Computed values

r²SCAN gives rhombohedral InGaAl3Sb5 (space group R3m) (biaxial ε_∥ = -1.5%, (0001) plane) a calculated VBM–CBM gap of 0.61 eV.
LDA predicts that a 2D sheet of Ge3TeSeS4 (remark: doubtful) has a workfunction of 5.53 eV.
PBEsol predicts that rhombohedral AgNi8In3 (space group R3m) (10 GPa) has a DOS near E_F (about ±0.4 eV) of 1.004 states/eV per atom.
PBEsol+D3 predicts that tetragonal BaMgAsH (space group P4/nmm) has a hole eff. mass (directional harmonic avg.) of 0.374 m_0, a Voigt–Reuss–Hill shear modulus of 28.04 GPa, a polycrystalline Young's modulus (Hill) of 68.23 GPa, a C11 of 100.1 GPa and a C12 of 15.35 GPa.
r²SCAN gives rhombohedral Ir3Co4 (space group R3m) (+2% uniaxial deformation along [1-100]) a calculated VBM–CBM gap of 0.00 eV.
LDA predicts that monoclinic Co2Pt (space group C2/m) (FM configuration) has an atomic volume of 11.9 A^3/atom.
rev-vdW-DF2 predicts that monoclinic HfNbS4 (space group C2/m) has a DOS near E_F (about ±0.2 eV) of 0.402 states/eV per atom.
MACE-MPA-0 (machine-learned potential) predicts that tetragonal CaIrFeP2 (space group I-4m2) has an E_f of -0.81 eV per atom.
BEEF-vdW predicts that orthorhombic Sc8AsPBi6 (space group Immm) (biaxial ε_∥ = +1%, (100) plane) has a DOS near E_F (about ±0.4 eV) of 0.318 states/eV per atom, a strain energy E_s of 1.749 meV per atom and an average of the two in-plane principal stresses (tension taken as positive) of 1.031 GPa.
r²SCAN gives tetragonal FePd3Ni4 (space group I4/mmm) a bulk modulus B of 196 GPa.
PET-OMAD-S (machine-learned potential) predicts that monoclinic Au4Ag2Sn3 (space group C2/m) (remark: without LO-TO splitting) has a maximum zone-center phonon frequency (no LO-TO splitting) of 160 cm-1.
DD-PBE0 gives antiferroelectric PbZrO3 a calculated lowest direct bandgap of 4.098 eV.
r²SCAN predicts that MgCr3VTe8 (space group R3m) has a density ρ of 5.734 g cm⁻³, a ⟨d_NN⟩ of 2.702 angstrom, an a-axis lattice constant of 8.101 angstrom, a unit-cell parameter c of 19.14 angstrom and a d_avg (Te site to first-shell neighbours) of 2.748 angstrom.
rev-vdW-DF2 predicts that monoclinic AgNCO (space group Cm) has a ΔE relative to the Cmcm configuration of 27.04 meV per atom.
r²SCAN gives monoclinic Pb2STe (space group Cm) an E_f of -0.56 eV per atom.
r2SCAN+rVV10 predicts that tetragonal Mg2Zr2PdAuIn2 (space group P-4m2) (remark: doubtful: it includes the strain energy of another functional's geometry) has an E_f of -0.44 eV per atom.
optPBE-vdW gives La2Cr2C3 (space group C2/m) an atomic volume of 14.9 A^3/atom.
r²SCAN predicts that tetragonal PtCuAsO (space group P4/nmm) has an atomic volume of 16.6 A^3/atom.
HSE06 predicts that CoIn2 (space group Fddd) (-1.5% uniaxial strain along [001]) has a DOS near E_F (about ±0.4 eV) of 0.459 states/eV per atom, a strain energy E_s of 2.085 meV per atom and a σ_uniaxial (tensile > 0) of -2.480 GPa.
BEEF-vdW predicts that Ti2CrIr2CuGa2 (space group P-4m2) (P-4m2 order with 33% unlike pairs) (remark: doubtful: it includes the strain energy of another functional's geometry) has an energy relative to the P-4m2 ordering with 100% unlike pairs of 115.1 meV per atom.
r2SCAN+rVV10 gives orthorhombic MoRu3Ni2 (space group Amm2) a DOS near E_F (about ±0.2 eV) of 0.991 states/eV per atom.
HSE06+D3 predicts that tetragonal CHN (space group I4mm) (at 1 GPa) has an a-axis lattice constant of 4.187 angstrom, a unit-cell parameter c of 4.218 angstrom, a density ρ of 1.214 g cm⁻³, a ⟨d_NN⟩ of 1.105 angstrom, a shortest H–X distance (X in the first shell) of 1.083 angstrom and a longest H bond length in the first coordination shell of 1.083 angstrom. When CHN (phase I (tetragonal, high-temperature), I4mm) at ambient pressure is measured, a = 4.63, c = 4.34 Å (diffraction).
HSE06 gives tetragonal BeHgGeSe4 (space group I-4) an electron effective mass of 0.15 m_0.
HSE06 predicts that Ca2SeF2 (space group P-3m1) (on the lattice of Ca2SF2) has a C33 of 152.4 GPa, a C44 of 53.32 GPa, a Hill-averaged Poisson ratio of 0.280, a polycrystalline longitudinal sound velocity of 6.080 km/s, a v_t (polycrystal) of 3.363 km/s and a Θ_D (elastic) of 430.2 K.